Computed values

## Ni$_4$InSb (space group #12)
SOGGA11 results
volume: 15 Å³/atom

## HgZn2Se3 (space group C2)
LDA results
electron effective mass: 0.15 m_e

## B19 MoPt, -0.8% biaxial strain in the (010) plane
MEAM (force field) results
volume: 15 Å³/atom

## La3Bi6SbAs2 (space group C2/m), -0.5% biaxial strain in the (010) plane
HISS+SOC results
computed band gap: 0.0 eV

## VRhSb (space group #216)
r2SCAN+SOC results
density of states within about 0.2 eV of the Fermi level: 0.700 states/eV per atom
largest spin moment on one atom: 1.263 μB
largest orbital moment on one atom, in size: 0.021 μB

## AgCuIn$_2$Se$_4$ (space group #121)
WC results
volume: 26 Å³/atom

## ordered In$_{0.5}$Ga$_{0.25}$Al$_{0.25}$S (space group #82)
HSE06 results
formation energy: -0.7 eV/atom

## SnCd$_3$Se$_2$Te$_2$ (space group #160)
HSE06 results
remark: doubtful: it includes the strain energy of another functional's geometry
formation energy: -0.5 eV/atom